Relaxed structures from a DFT study of interstitial H near the interface of amorphous SiO2 on β-Ga2O3(-201)

They can include metastable forms and reference structures, such as a clean host or a free molecule. Learned potentials proposed many of the starting structures, and made any amorphous part.

A periodic cell (Ga60HO156Si33, charge -1), relaxed in r2SCAN:
250
Lattice="10.5862 0 0 0.3246 10.5813 0 0 0 27.0751" pbc="T T T"
Ga 4.121 6.832 0.293
Ga 8.006 0.601 0.394
H 4.298 2.371 0.434
Ga 10.275 2.881 0.591
Ga 1.782 4.774 0.67
O 9.801 1.087 0.835
O 3.561 5.134 0.813
O 5.851 7.177 0.863
O 8.068 9.396 0.877
O 8.979 6.519 1.034
O 1.467 3.013 1.057
O 2.118 0.356 1.192
O 10.775 8.874 1.246
Ga 6.392 8.843 1.319
O 6.918 1.655 1.403
O 4.182 2.392 1.392
O 3.058 7.996 1.362
O 6.303 4.473 1.459
O 5.164 10.142 1.511
O 9.101 3.849 1.56
O 0.855 5.984 1.658
Ga 0.139 0.06 2.294
Ga 7.473 3.244 2.308
Ga 4.592 4.191 2.298
Ga 6.643 6.121 2.302
Ga 9.053 8.441 2.262
Ga 2.399 2.087 2.422
Ga 1.501 7.54 2.436
Ga 3.553 9.601 2.399
Ga 5.385 1.159 2.462
Ga 9.724 5.451 2.536
O 7.229 7.977 2.948
O 0.783 1.519 3.317
O 3.003 3.675 3.314
O 1.743 9.328 3.307
O 9.538 10.024 3.272
O 3.542 0.827 3.409
O 5.724 2.87 3.442
O 7.976 5.275 3.437
O 5.124 5.723 3.387
O 10.075 7.269 3.403
O 8.528 2.258 3.648
O 6.412 0.061 3.67
O 0.18 4.357 3.706
O 4.577 8.561 3.664
O 2.37 6.507 3.761
Ga 8.082 0.575 4.223
Ga 10.219 2.688 4.223
Ga 1.881 4.802 4.25
Ga 4.073 6.905 4.286
Ga 6.255 8.988 4.302
Ga 1.548 9.438 5.226
Ga 3.423 0.956 5.299
Ga 5.599 3.086 5.285
Ga 7.779 5.236 5.296
Ga 9.944 7.332 5.285
O 1.05 7.773 5.841
O 3.237 9.854 5.824
O 5.11 1.406 5.872
O 7.291 3.553 5.86
O 9.477 5.651 5.885
O 0.052 0.053 6.008
O 6.583 6.432 6.018
O 8.726 8.524 5.992
O 7.893 0.726 6.081
O 2.259 2.164 6.06
O 10.089 2.826 6.086
O 4.431 4.274 6.063
O 1.691 4.922 6.102
O 3.857 7.049 6.118
O 6.016 9.175 6.115
Ga 6.102 0.366 7.147
Ga 0.705 1.569 7.086
Ga 8.304 2.468 7.096
Ga 2.898 3.679 7.128
Ga 10.51 4.555 7.119
Ga 5.059 5.801 7.111
Ga 2.089 6.682 7.092
Ga 7.207 7.93 7.124
Ga 4.241 8.819 7.131
Ga 9.399 10.046 7.057
O 9.512 1.222 8.096
O 3.284 5.424 8.125
O 0.549 6.087 8.141
O 5.453 7.551 8.111
O 2.692 8.215 8.121
O 7.626 9.681 8.104
O 4.862 10.365 8.142
O 6.783 1.881 8.198
O 1.113 3.321 8.163
O 8.959 3.953 8.192
O 1.711 0.502 8.33
O 6.099 4.726 8.33
O 8.252 6.821 8.31
O 10.419 8.959 8.265
O 3.924 2.625 8.385
Ga 9.946 7.283 8.842
Ga 7.778 5.152 8.927
Ga 1.52 9.407 8.872
Ga 3.384 0.958 8.992
Ga 5.602 3.071 8.99
Ga 9.337 1.37 9.933
Ga 0.948 3.437 10.04
Ga 3.124 5.538 9.976
Ga 5.268 7.687 9.966
Ga 7.425 9.841 9.966
O 6.988 8.112 10.435
O 9.147 10.275 10.438
O 4.814 5.986 10.495
O 0.406 1.787 10.613
O 2.625 3.897 10.636
O 9.817 7.324 10.703
O 4.188 8.937 10.704
O 1.318 9.443 10.713
O 3.149 1.163 10.81
O 7.649 5.212 10.81
O 2.03 6.786 10.779
O 5.975 0.378 10.855
O 5.596 3.249 10.854
O 10.353 4.588 10.951
O 8.305 2.306 11.295
Ga 7.979 7.053 11.622
Ga 10.218 9.19 11.619
Ga 0.494 6.194 11.694
Ga 2.692 8.39 11.75
Ga 5.74 4.941 11.814
Ga 1.487 0.712 11.919
Ga 6.416 1.856 12.006
Ga 3.55 2.81 12.017
Ga 8.77 4.15 12.005
Ga 4.664 10.466 11.974
O 8.653 8.658 12.496
O 10.385 0.172 12.679
O 6.369 6.487 12.658
O 2.938 10.017 12.713
O 4.757 1.599 12.822
O 0.695 7.867 12.844
Ga 9.123 1.419 12.92
O 4.205 4.427 12.865
O 1.936 2.317 12.955
O 1.408 5.175 13.038
O 8.963 5.962 12.973
O 3.644 7.307 13.021
O 6.97 3.704 13.198
O 5.693 9.394 13.219
O 7.482 0.764 13.385
O 9.68 3.113 13.379
Ga 3.092 5.696 13.57
Ga 7.477 9.53 13.558
Ga 0.841 3.546 13.745
Ga 5.379 7.652 13.725
Si 8.402 6.592 14.44
Si 0.551 7.889 14.472
O 7.376 7.866 14.562
Si 6.981 3.886 14.844
O 0.87 9.387 14.956
O 1.66 6.877 15.084
O 9.771 7.237 15.069
O 7.786 5.272 15.196
O 4.816 7.249 15.412
O 7.652 2.572 15.547
O 5.494 3.978 15.527
O 0.741 4.193 15.47
O 9.234 0.379 15.635
O 3.137 5.165 15.678
Si 1.503 5.506 15.958
Si 0.471 10.446 16.095
O 1.117 1.161 16.297
Si 8.085 1.272 16.388
O 3.226 2.785 16.438
Si 4.165 4.096 16.413
Si 4.829 8.048 16.765
O 3.884 9.394 16.848
O 6.825 0.374 16.893
O 6.352 8.498 17.169
Si 2.086 2.022 17.295
O 0.947 5.948 17.389
O 0.508 9.563 17.442
O 8.885 1.713 17.719
O 4.463 4.57 17.945
O 4.217 7.154 17.995
Si 6.725 9.82 18.004
O 2.962 1.065 18.238
O 8.079 4.153 18.166
O 1.263 2.979 18.323
Si 3.785 10.129 18.299
O 9.117 6.445 18.683
Si 4.846 5.915 18.798
O 6.449 6.139 18.79
Si 10.739 6.289 18.754
O 5.34 10.169 18.834
Si 8.421 2.737 18.855
Si 0.987 9.217 18.944
O 7.976 9.559 19.015
Si 7.877 5.479 19.076
O 2.577 9.434 19.159
O 0.721 7.674 19.312
O 7.045 2.219 19.551
Si 0.587 3.467 19.723
O 0.496 5.079 19.754
O 10.549 10.12 19.837
O 9.681 2.847 19.859
O 4.286 5.903 20.318
Si 8.997 9.821 20.255
O 7.872 4.993 20.621
Si 6.936 1.573 21.044
O 8.11 0.483 21.099
O 1.38 3.073 21.052
O 5.493 0.887 21.279
O 9.084 8.576 21.292
O 3.316 10.299 21.703
Si 4.379 5.605 21.923
Si 7.287 4.371 22.003
Si 4.13 0.837 22.146
O 3.539 2.321 22.137
O 7.315 2.752 22.075
O 5.721 4.734 22.159
Si 2.327 3.353 22.324
O 3.017 4.814 22.333
O 0.875 8.81 22.512
Si 9.812 8.678 22.747
Si 2.152 9.803 22.79
O 4.509 6.899 22.89
O 8.266 4.936 23.145
O 1.172 0.617 23.239
O 9.323 7.358 23.55
O 9.261 10.024 23.478
O 4.532 0.549 23.685
O 1.475 3.108 23.707
O 3.046 9.223 24.002
Si 8.274 6.235 24.112
O 6.737 6.666 24.211
Si 0.916 1.728 24.366
Si 5.222 7.194 24.355
O 5.518 8.781 24.604
Si 4.395 9.91 24.623
O 9.926 1.612 24.716
Si 8.995 0.252 24.883
O 4.294 6.67 25.549
O 8.715 5.798 25.582
O 7.682 0.728 25.659
O 1.689 1.401 25.765
O 9.957 9.702 25.867
O 4.091 10.485 26.108
O 0.222 7.228 26.264
O 1.817 9.348 26.317
Si 2.253 0.145 26.648
O 0.146 4.636 26.67
Si 9.796 6.029 26.746
Si 0.372 8.768 26.679

A periodic cell (Ga60HO156Si33, charge +1), relaxed in r2SCAN:
250
Lattice="10.5862 0 0 0.3246 10.5813 0 0 0 27.0751" pbc="T T T"
Ga 4.097 6.845 0.311
Ga 8.004 0.601 0.395
H 4.882 10.337 0.425
Ga 10.27 2.897 0.625
Ga 1.76 4.766 0.668
O 9.795 1.11 0.85
O 3.516 5.169 0.836
O 5.828 7.159 0.917
O 8.073 9.394 0.913
O 1.443 3.02 1.082
O 8.969 6.54 1.064
O 2.093 0.331 1.214
O 10.774 8.888 1.27
O 6.939 1.638 1.435
O 3.037 8.024 1.389
Ga 6.453 8.771 1.386
O 5.16 10.114 1.366
O 4.139 2.362 1.48
O 6.3 4.452 1.456
O 9.081 3.862 1.565
O 0.84 5.976 1.675
Ga 4.555 4.103 2.206
Ga 0.134 0.086 2.298
Ga 7.47 3.24 2.319
Ga 6.604 6.067 2.332
Ga 9.079 8.437 2.277
Ga 5.341 1.288 2.448
Ga 2.477 2.101 2.389
Ga 1.475 7.532 2.443
Ga 9.713 5.448 2.545
Ga 3.463 9.601 2.472
O 7.237 7.972 2.994
O 0.82 1.517 3.312
O 1.705 9.313 3.343
O 9.529 10.039 3.273
O 3.547 0.713 3.432
O 2.994 3.67 3.384
O 7.968 5.283 3.449
O 5.088 5.675 3.378
O 10.073 7.27 3.422
O 5.803 2.884 3.488
O 6.374 0.04 3.561
O 8.559 2.252 3.64
O 4.608 8.533 3.584
O 0.163 4.358 3.716
O 2.35 6.524 3.772
Ga 8.031 0.591 4.173
Ga 10.248 2.671 4.216
Ga 1.868 4.81 4.246
Ga 4.069 6.881 4.258
Ga 6.236 9.008 4.299
Ga 3.421 0.93 5.31
Ga 5.601 3.089 5.304
Ga 7.779 5.226 5.306
Ga 9.938 7.319 5.301
Ga 1.535 9.421 5.257
O 5.116 1.388 5.84
O 1.039 7.756 5.841
O 3.239 9.817 5.801
O 7.301 3.547 5.86
O 9.477 5.638 5.876
O 0.045 0.047 6.001
O 7.879 0.708 6.036
O 6.58 6.43 5.997
O 8.714 8.516 5.968
O 2.261 2.141 6.056
O 10.1 2.809 6.074
O 4.433 4.266 6.072
O 1.688 4.912 6.097
O 3.862 7.042 6.089
O 6.016 9.164 6.089
Ga 9.383 10.042 7.043
Ga 6.097 0.366 7.138
Ga 0.701 1.563 7.091
Ga 8.306 2.461 7.085
Ga 2.895 3.669 7.126
Ga 10.511 4.543 7.115
Ga 5.054 5.798 7.107
Ga 2.086 6.663 7.089
Ga 7.203 7.921 7.119
Ga 4.233 8.8 7.127
O 9.495 1.216 8.082
O 3.282 5.42 8.114
O 0.54 6.08 8.12
O 5.45 7.548 8.091
O 2.679 8.206 8.092
O 7.618 9.678 8.076
O 4.849 10.361 8.099
O 6.773 1.884 8.159
O 1.113 3.31 8.15
O 8.958 3.948 8.169
O 10.417 8.943 8.224
O 1.714 0.478 8.297
O 6.111 4.717 8.299
O 8.261 6.806 8.272
O 3.932 2.604 8.356
Ga 9.945 7.277 8.836
Ga 7.781 5.147 8.918
Ga 1.51 9.393 8.861
Ga 3.379 0.946 8.98
Ga 5.598 3.072 8.976
Ga 9.346 1.346 9.937
Ga 0.956 3.429 10.04
Ga 3.128 5.532 9.98
Ga 5.269 7.672 9.966
Ga 7.43 9.823 9.959
O 6.999 8.088 10.385
O 9.16 10.243 10.386
O 4.829 5.962 10.457
O 0.422 1.767 10.561
O 2.641 3.877 10.598
O 2.018 6.781 10.741
O 9.819 7.312 10.682
O 4.178 8.928 10.662
O 1.314 9.43 10.688
O 5.971 0.38 10.8
O 3.147 1.15 10.785
O 5.615 3.246 10.824
O 7.662 5.204 10.782
O 10.356 4.58 10.92
O 8.316 2.293 11.263
Ga 7.976 7.045 11.61
Ga 10.22 9.178 11.608
Ga 0.495 6.185 11.69
Ga 2.692 8.374 11.736
Ga 5.736 4.928 11.814
Ga 1.487 0.706 11.905
Ga 6.423 1.847 11.975
Ga 3.543 2.811 12.019
Ga 8.771 4.142 11.988
Ga 4.662 10.46 11.95
O 8.64 8.661 12.454
O 10.378 0.175 12.637
O 6.365 6.489 12.618
O 2.938 10.007 12.684
O 4.759 1.594 12.783
O 4.193 4.43 12.84
O 0.697 7.87 12.82
Ga 9.123 1.413 12.948
O 1.924 2.314 12.921
O 8.971 5.957 12.944
O 1.425 5.16 13.002
O 3.654 7.285 12.979
O 6.969 3.701 13.162
O 5.7 9.381 13.165
O 7.473 0.752 13.338
O 9.686 3.11 13.349
Ga 7.475 9.519 13.545
Ga 3.092 5.699 13.606
Ga 0.845 3.548 13.74
Ga 5.379 7.648 13.711
Si 8.409 6.583 14.422
Si 0.556 7.897 14.456
O 7.376 7.856 14.526
Si 6.974 3.878 14.823
O 0.863 9.395 14.937
O 1.665 6.87 15.044
O 9.775 7.237 15.04
O 7.787 5.262 15.159
O 0.732 4.205 15.447
O 4.804 7.26 15.389
O 7.643 2.557 15.504
O 5.485 3.984 15.494
O 9.238 0.401 15.599
O 3.135 5.166 15.646
Si 1.497 5.512 15.949
Si 0.471 10.458 16.084
O 1.12 1.169 16.275
Si 8.082 1.275 16.377
O 3.215 2.799 16.418
Si 4.166 4.099 16.404
Si 4.824 8.054 16.753
O 3.877 9.397 16.835
O 6.832 0.364 16.875
O 6.349 8.499 17.146
Si 2.087 2.026 17.286
O 0.937 5.966 17.367
O 0.496 9.579 17.43
O 8.878 1.731 17.699
O 4.463 4.582 17.928
O 4.209 7.154 17.976
Si 6.724 9.816 17.996
O 2.973 1.073 18.218
O 8.048 4.154 18.166
O 1.259 2.979 18.313
Si 3.782 10.134 18.289
Si 10.732 6.296 18.744
O 9.11 6.442 18.673
Si 4.838 5.926 18.797
O 6.439 6.151 18.797
O 5.338 10.165 18.823
Si 8.408 2.739 18.851
Si 0.977 9.228 18.935
O 7.971 9.558 19.014
Si 7.866 5.484 19.078
O 2.567 9.453 19.151
O 0.714 7.683 19.295
O 7.04 2.203 19.551
Si 0.58 3.47 19.712
O 0.501 5.083 19.734
O 9.674 2.854 19.847
O 10.537 10.122 19.836
O 4.272 5.92 20.317
Si 8.986 9.822 20.259
O 7.868 5.002 20.625
Si 6.928 1.574 21.05
O 1.367 3.082 21.049
O 8.096 0.477 21.114
O 5.482 0.891 21.309
O 9.078 8.58 21.304
O 3.308 10.303 21.743
Si 4.363 5.619 21.923
Si 7.272 4.381 22.001
O 7.301 2.763 22.075
Si 4.118 0.855 22.17
O 3.517 2.331 22.158
O 5.709 4.758 22.161
Si 2.307 3.371 22.322
O 3.001 4.83 22.336
O 0.865 8.808 22.544
Si 9.799 8.679 22.757
Si 2.13 9.814 22.808
O 4.485 6.907 22.916
O 8.237 4.951 23.159
O 1.128 0.623 23.251
O 9.26 10.03 23.503
O 9.295 7.376 23.582
O 4.505 0.581 23.727
O 1.445 3.125 23.708
Si 8.245 6.244 24.124
O 3.014 9.264 24.053
O 6.71 6.674 24.266
Si 0.893 1.747 24.36
Si 5.197 7.206 24.371
O 5.5 8.797 24.639
Si 4.381 9.925 24.633
O 9.913 1.621 24.773
Si 8.979 0.258 24.896
O 8.693 5.809 25.604
O 4.259 6.721 25.585
O 7.662 0.728 25.682
O 1.68 1.415 25.766
O 9.914 9.71 25.918
O 4.079 10.463 26.173
O 10.803 7.226 26.305
O 1.788 9.364 26.33
Si 2.204 0.171 26.654
O 10.702 4.632 26.697
Si 0.351 8.774 26.689
Si 9.769 6.036 26.758

A periodic cell (Ga60HO156Si33, charge -1), relaxed in r2SCAN:
250
Lattice="10.5862 0 0 0.3246 10.5813 0 0 0 27.0751" pbc="T T T"
Ga 4.08 6.834 0.258
Ga 7.987 0.603 0.37
Ga 10.26 2.887 0.608
Ga 1.744 4.775 0.688
O 9.763 1.117 0.87
O 3.494 5.177 0.879
O 5.801 7.168 0.893
O 8.043 9.4 0.888
O 8.956 6.548 1.065
O 1.404 3.053 1.155
Ga 6.359 8.841 1.244
O 2.05 0.328 1.258
O 10.754 8.892 1.268
O 6.94 1.643 1.43
O 3.038 7.99 1.397
O 4.11 2.386 1.495
O 6.288 4.483 1.471
O 9.074 3.855 1.577
O 5.146 10.111 1.569
O 0.824 5.981 1.704
Ga 4.546 4.099 2.222
Ga 0.155 0.082 2.273
Ga 7.443 3.244 2.309
Ga 6.574 6.12 2.329
Ga 9.024 8.457 2.264
Ga 5.315 1.218 2.353
Ga 2.466 2.092 2.414
Ga 1.478 7.55 2.427
Ga 3.517 9.608 2.41
Ga 9.689 5.458 2.535
O 7.187 7.998 2.963
O 0.788 1.515 3.343
O 1.702 9.306 3.343
O 9.522 10.05 3.269
O 2.979 3.671 3.43
O 5.079 5.681 3.405
O 10.029 7.286 3.425
O 3.487 0.748 3.477
O 5.782 2.881 3.47
O 7.949 5.31 3.454
O 6.359 0.117 3.672
O 8.524 2.287 3.679
O 4.513 8.549 3.703
O 10.706 4.388 3.757
O 2.305 6.538 3.807
Ga 8.038 0.603 4.173
Ga 10.227 2.682 4.203
Ga 1.838 4.817 4.24
Ga 6.188 9.045 4.238
Ga 4.035 6.875 4.265
Ga 1.543 9.418 5.227
Ga 3.414 0.936 5.312
Ga 5.595 3.079 5.272
Ga 7.776 5.218 5.293
Ga 9.938 7.316 5.284
O 5.091 1.413 5.901
O 7.28 3.554 5.888
O 9.459 5.651 5.913
O 1.024 7.772 5.876
O 3.209 9.844 5.872
O 0.058 0.033 6.025
O 6.586 6.409 6.032
O 8.733 8.507 6.004
O 7.896 0.714 6.061
O 2.261 2.14 6.099
O 10.096 2.809 6.085
O 4.441 4.252 6.095
O 1.68 4.912 6.112
O 3.85 7.025 6.116
O 6.02 9.159 6.079
Ga 9.396 10.035 7.039
Ga 6.104 0.354 7.121
Ga 0.703 1.556 7.09
Ga 8.307 2.455 7.079
Ga 2.898 3.666 7.126
Ga 10.512 4.541 7.112
Ga 5.058 5.788 7.104
Ga 2.086 6.663 7.089
Ga 7.204 7.921 7.097
Ga 4.24 8.796 7.116
O 9.506 1.216 8.096
O 3.279 5.41 8.129
O 0.543 6.075 8.144
O 5.453 7.546 8.099
O 2.692 8.193 8.125
O 7.619 9.674 8.086
O 4.866 10.347 8.129
O 6.786 1.869 8.188
O 1.107 3.312 8.169
O 8.959 3.941 8.187
O 1.705 0.49 8.34
O 6.099 4.722 8.335
O 8.247 6.82 8.307
O 10.411 8.955 8.267
O 3.923 2.613 8.395
Ga 9.944 7.276 8.832
Ga 7.781 5.146 8.912
Ga 1.52 9.388 8.862
Ga 3.387 0.939 8.979
Ga 5.605 3.06 8.974
Ga 9.349 1.348 9.934
Ga 7.427 9.829 9.949
Ga 0.958 3.427 10.041
Ga 3.129 5.53 9.979
Ga 5.272 7.677 9.956
O 6.992 8.103 10.419
O 9.149 10.257 10.42
O 4.821 5.976 10.481
O 0.414 1.776 10.597
O 2.635 3.884 10.627
O 9.826 7.311 10.691
O 4.188 8.924 10.689
O 1.322 9.428 10.701
O 5.978 0.374 10.826
O 3.155 1.147 10.797
O 5.616 3.242 10.836
O 7.667 5.202 10.791
O 2.028 6.776 10.765
O 10.364 4.578 10.94
O 8.32 2.294 11.274
Ga 7.986 7.042 11.608
Ga 10.226 9.175 11.608
Ga 0.502 6.182 11.7
Ga 2.698 8.37 11.748
Ga 5.741 4.929 11.807
Ga 1.495 0.7 11.907
Ga 6.428 1.847 11.986
Ga 3.552 2.805 12.019
Ga 8.777 4.138 11.994
Ga 4.67 10.455 11.959
O 8.659 8.65 12.474
O 6.379 6.476 12.633
O 10.39 0.164 12.655
O 2.946 10.004 12.698
O 4.766 1.591 12.798
O 0.71 7.86 12.838
Ga 9.135 1.408 12.938
O 1.937 2.306 12.937
O 4.207 4.424 12.853
O 1.432 5.159 13.023
O 8.983 5.952 12.951
O 3.657 7.285 13.005
O 6.988 3.689 13.178
O 5.705 9.379 13.189
O 7.487 0.75 13.351
O 9.697 3.104 13.359
Ga 7.486 9.516 13.546
Ga 3.104 5.691 13.617
Ga 0.855 3.541 13.747
Ga 5.392 7.638 13.717
Si 8.421 6.579 14.425
Si 0.57 7.885 14.472
O 7.388 7.85 14.529
Si 6.999 3.87 14.836
O 0.887 9.381 14.953
O 1.669 6.856 15.074
O 9.783 7.233 15.05
O 7.808 5.257 15.168
O 4.831 7.216 15.393
O 7.67 2.556 15.529
O 5.51 3.981 15.504
O 0.748 4.19 15.46
O 9.267 0.39 15.609
O 3.15 5.156 15.666
Si 1.511 5.493 15.975
Si 0.495 10.439 16.106
O 1.157 1.142 16.299
Si 8.127 1.274 16.399
O 3.25 2.783 16.396
Si 4.19 4.091 16.414
Si 4.864 8.017 16.755
O 3.899 9.347 16.83
O 6.875 0.363 16.893
O 6.395 8.48 17.102
Si 2.144 2.002 17.288
O 0.955 5.932 17.399
O 0.508 9.55 17.445
O 8.965 1.73 17.694
O 4.487 4.56 17.94
O 4.281 7.126 17.994
Si 6.762 9.781 17.982
O 3.063 1.051 18.185
O 8.228 4.174 18.185
O 1.347 2.963 18.324
Si 3.816 10.098 18.282
Si 4.884 5.891 18.831
O 6.494 6.081 18.813
Si 0.207 6.267 18.804
O 9.175 6.455 18.765
O 5.371 10.091 18.804
Si 8.539 2.744 18.864
Si 0.991 9.215 18.96
O 8.007 9.506 18.983
Si 7.941 5.465 19.128
O 2.582 9.461 19.138
O 0.792 7.66 19.319
O 7.138 2.258 19.507
Si 0.708 3.428 19.759
O 0.591 5.045 19.776
O 10.528 10.099 19.838
O 9.799 2.804 19.873
O 4.292 5.9 20.333
Si 8.973 9.8 20.265
O 7.929 4.968 20.663
O 5.391 1.042 21.036
Si 6.897 1.598 20.983
O 1.555 3.001 21.043
O 8.029 0.457 21.07
O 9.053 8.563 21.302
O 3.229 10.399 21.708
Si 7.28 4.362 22.033
Si 4.375 5.616 21.961
Si 4.207 0.772 22.143
O 7.302 2.743 22.054
O 5.726 4.752 22.146
O 3.656 2.275 22.388
Si 2.416 3.282 22.399
O 3.042 4.776 22.365
O 0.844 8.782 22.478
Si 9.799 8.675 22.755
Si 2.122 9.795 22.812
O 4.489 6.909 22.921
O 8.191 4.957 23.213
O 0.977 0.515 23.308
O 5.015 0.082 23.351
O 9.238 10.02 23.492
O 9.291 7.365 23.57
O 1.47 3.044 23.72
O 3.036 9.124 23.943
Si 8.194 6.29 24.139
H 3.144 0.797 24.257
O 6.685 6.789 24.251
Si 0.91 1.675 24.409
Si 5.13 7.27 24.42
Si 4.298 10.1 24.556
O 9.891 1.65 24.756
Si 8.983 0.275 24.875
O 5.297 8.793 24.895
O 8.657 5.848 25.616
O 4.246 6.525 25.56
O 7.663 0.735 25.664
O 1.532 1.419 25.91
O 9.937 9.733 25.9
O 4.095 10.506 26.203
O 10.794 7.243 26.309
O 1.819 9.361 26.357
Si 2.267 0.175 26.68
O 10.685 4.651 26.705
Si 0.371 8.798 26.681
Si 9.754 6.059 26.754
